First-principles data

Within LDA, Al0.67Sc0.33N (wurtzite), B content 4.17% of cation sites (0 GPa, Al30Sc16B2N48 quasirandom supercell, single configuration, one polar domain) (remark: not checked against measurements) is found to have a stiffness matrix element C11 of 298 GPa, a stiffness matrix element C12 of 156 GPa, a stiffness matrix element C13 of 140 GPa, a stiffness matrix element C33 of 188 GPa and a stiffness matrix element C44 of 104 GPa.
polar Pca2₁ ZrO2 containing Sc on 12.5% of cation sites together with compensating O-site vacancies on 3.12% of O sites (0 GPa, Zr28Sc4O62 quasirandom supercell, single configuration, single domain, 1-axis on the long axis, 3-axis on the polarization vector as defined from cubic fluorite) was studied in HSE06 (remark: not checked against measurements; the polar phase is strongly distorted), where its stiffness matrix element C11 equals 304 GPa, its stiffness matrix element C22 equals 393 GPa, its stiffness matrix element C33 equals 403 GPa, its stiffness matrix element C23 equals 129 GPa, its stiffness matrix element C13 equals 90 GPa and its stiffness matrix element C12 equals 121 GPa.
Within r²SCAN+rVV10, wurtzite AlN co-doped with Zn (16.7% of cation sites) and Si (16.7% of cation sites) ((0001) layer biaxially strained by +2%, one quasi-random Al32Zn8Si8N48 structure, one polar domain) (remark: not checked against measurements) is found to have a stiffness matrix element C11 of 349 GPa, a stiffness matrix element C12 of 108 GPa, a stiffness matrix element C13 of 102 GPa, a stiffness matrix element C33 of 337 GPa and a stiffness matrix element C44 of 115 GPa.
Within LDA, GaN (wurtzite), Y content 33.3% of cation sites ((0001) layer biaxially strained by +3%, one quasi-random Ga32Y16N48 structure, one polar domain) (remark: not checked against measurements) is found to have a stiffness matrix element C11 of 219 GPa, a stiffness matrix element C12 of 112 GPa, a stiffness matrix element C13 of 107 GPa, a stiffness matrix element C33 of 197 GPa and a stiffness matrix element C44 of 76 GPa.